## W2AuPd3 (Pmm2)
hybrid DFT (HSE06) results
remark: without LO-TO splitting
highest zone-center phonon: 218 cm-1

## InGa4BP6 (P3m1, no. 156)
r2SCAN+D3(BJ) results
electron effective mass: 0.21 m_e

## NbRu2Cu (P4/mmm)
hybrid DFT (HSE06) results
lowest optical phonon at the zone centre (negative if imaginary): 145.2 cm⁻¹

## CaLaPd2As2 (P-3m1, no. 164)
r2SCAN+rVV10 results
formation energy: -1.2 eV/atom